DFT results

When TaTi$_{2}$Fe in Ama2, No. 40 is calculated with r²SCAN+rVV10 (remark: doubtful: the cells may differ in a second way, such as a distortion that only some of them made, so their differences needn't come from the stated change), the ΔE$_{mix}$ vs. Pm$\bar{3}$n Ta$_{3}$Fe and Pm$\bar{3}$n Ti$_{3}$Fe is -16.22 meV per atom.